DFT results

Formula; Symmetry; System; Theory; Remark; Result
amorphous indium gallium zinc oxide with an atomic ratio of In:Ga:Zn = 1:3:6; -; "O atom (bonded to 1 In, 1 Ga and 1 Zn; 3.14 Å from the defect) at an O vacancy with one H 2.4 Å away (charge -1; as H on metal; the missing O was bonded to 2 In, 1 Ga and 1 Zn; the metals nearest to the vacant site are In at 1.7 Å, Ga at 1.9 Å, Zn at 2.3 Å, In at 2.6 Å and Zn at 3.4 Å)"; LAK on r²SCAN geometries; "such values missed their lab check; a learned potential made the glass; it may ionize in a larger cell; metals trap two of the electrons, and in HSE06 such forms are almost never as stable as charge +1"; quadrupole coupling C_Q of ¹⁷O 5.78 MHz
wurtzite GaN; P63mc; Be on Ga's site next to In on Ga's site, charge 0, spin 1/2, about C1 symmetry, nucleus: In with 4 N at 2.10 to 2.12 Å, part of the defect, 3.82 Å from the atom with the most spin; HSE06 hybrid DFT; the isotropic part lacks core polarization; "isotropic ¹¹⁵In hyperfine coupling a -3.32 MHz; axial ¹¹⁵In hyperfine coupling b (A∥ = a + 2b) 0.33 MHz"
single Cs atom on S-deficient freestanding monolayer 1T-HfS2, with a closest pair of S atoms removed from the top and bottom surfaces; -; -; rev-vdW-DF2 on r²SCAN+rVV10 geometries; the same calculation in r2SCAN+rVV10 missed its lab check; "binding energy (at its deepest site, against the free atom, positive if bound) 2.66 eV; energy relative to the free atom (at the transition state for passing through) 0.80 eV; energy relative to an adatom on the pristine sheet (at its deepest site) 0.19 eV; energy relative to an adatom on the pristine sheet (at the transition state for passing through) 3.64 eV"
TaAl3; I4/mmm; D022 structure, under a constant hydrostatic tension of 2 GPa, in tension along [001], other stresses relaxed, stress and strain counted from the hydrostatic state; r2SCAN meta-GGA; past the first instability in r2SCAN; strain enthalpy (at 30% tensile strain) 667.5 meV/atom
α-aluminum oxide; -; O self-interstitial adjacent to Ge substituting for Al, charge 0, spin 1/2, about C1 symmetry, nucleus: O with 3 Al at 1.83 to 2.03 Å and 1 Ge at 1.88 Å, 3.89 Å from the atom with the most spin; r²SCAN on HSE06 geometries; "this charge is never the stable one; in a test radical the isotropic part was over 25% off the all-electron value"; "isotropic ¹⁷O hyperfine coupling a -25.4 MHz; axial ¹⁷O hyperfine coupling b (A∥ = a + 2b) -6.72 MHz"
reaction 3/4 Co(s) + H2O2(g) → 1/4 Co3O4(s) + H2O(g); -; -; RPBE//rev-vdW-DF2; not checked against measurements; "electronic reaction energy -2.64 eV; reaction free energy with each gas at 1 bar (200 °C) -2.51 eV; reaction free energy with each gas at 1 bar (300 °C) -2.48 eV; reaction free energy with each gas at 1 bar (400 °C) -2.44 eV"
gallium aluminum arsenide Ga7AlAs8; F-43m, No. 216; O substituting for As, ordered alloy, 16e site, 1 Al + 3 Ga neighbours at a mean 2.45 Å; DD-RSH-CAM; "a further charge may be stable; this method missed its lab check"; "highest stable charge 1 e; lowest stable charge -1 e"
rhombohedral Sb2Te3; R-3m; interstitial Ag; r²SCAN+rVV10 with HSE06 band edges; "a lower state may be missing; this method missed its lab check"; "highest stable charge 1 e; lowest stable charge 0.00 e"
pristine (111) facet of Au; -; ordered monolayer of the sulfonic acid C18H38O3S (R-SO3H → RSO3* + ½ H2, R = octadecyl), surface density 3.43 molecules per nm², 1 in each cell; rev-vdW-DF2; "not checked against measurements; without the herringbone reconstruction"; "reaction energy per molecule (from the uncoated surface and the gas, negative if favourable) -1.50 eV; reaction energy per area (from the uncoated surface and the gas, negative if favourable) -5.1 eV/nm²; work function of the uncoated surface 5.45 eV"
Mo(110)/wz-Al0.67Sc0.33N(0001)/Mo(110) heterostructure under short-circuit conditions; -; 8 cation planes thick, ordered alloy with zigzag chains of the rarer cation, bcc Mo strained to fit the film, single domain, with Si in place of all the outermost cations at its top interface, polarized away from the top interface; PBEsol on r²SCAN+rVV10 geometries; "not checked against measurements; an interface reacted"; shift of the top interface's electron barrier from the stoichiometric interface's -0.26 eV
titanium (Ti); P63/mmc, No. 194; interstitial Li atom; optB86b-vdW on r²SCAN geometries; not checked against measurements; solution energy (against bulk Li) 2.74 eV
an extra F atom in amorphous Ru70Ta30; -; mean over cells, without zero-point energy; RPBE on rescaled r²SCAN geometries; "not checked against measurements; an unconverged hop may be higher; for H in metallic glasses such barriers are mostly above the measured ones; a learned potential made the glass"; activation energy of permeation (per atom, from F2 gas) 0.52 eV
silicon carbide (SiC); F-43m, No. 216; Ge on Si's site at the C core of the Lomer edge dislocation, Burgers vector 1/2⟨110⟩, line along ⟨110⟩, glide plane (001), core structure: 5/7 ring, one defect per 12.3 Å of line; r2SCAN meta-GGA; "this method missed its lab check in Si; the crystal between the cell's cores is strongly sheared"; binding energy to the dislocation (positive if they attract, charge 0) 0.60 eV
amorphous ternary oxide containing gallium and zinc in a mole ratio of 2 to 1; -; "Ga atom (bonded to 4 O; 3.48 Å from the defect) at interstitial H (charge -1; as a hydroxyl; nearest metals Ga at 2.4 Å, Ga at 2.4 Å, Ga at 2.7 Å, Zn at 2.8 Å and Ga at 3.1 Å)"; r2SCAN meta-GGA; "such values missed their lab check; a learned potential made the glass; metals trap two of the electrons; includes a lasting rearrangement of the glass"; "quadrupole coupling C_Q of ⁷¹Ga 12.0 MHz; field-gradient asymmetry η 0.88"
C interstitial near the nitrided SiO2/4H-SiC interface on the polar (0001) and (000-1) faces; -; 0.6 Å into the amorphous SiO2 from interface 2, the C face, (000-1), of 4H-SiC against nitrided SiO2, bonded to 1 C + 3 Si at charge +2, bonded to 1 C + 2 Si at charge -4; HISS; "one site in one model; a metastable level in HSE06; includes a wider rearrangement of the stack; its depth differs with its charge; the same calculation in HSE06 missed its lab check"; transition level above valence band of 4H-SiC (+1/0) 0.48 eV
amorphous ternary oxide containing indium and gallium in a mole ratio of 3 to 1; -; "O atom (bonded to 1 In and 2 Ga; 2.88 Å from the defect) at an O vacancy holding two H (charge 0; as two H on metals; the missing O was bonded to 2 In and 2 Ga; nearest metals Ga at 1.8 Å, In at 2.3 Å, Ga at 2.5 Å, In at 2.6 Å and Ga at 3.5 Å)"; LAK on r²SCAN geometries; "such values missed their lab check; a learned potential made the glass"; quadrupole coupling C_Q of ¹⁷O 3.41 MHz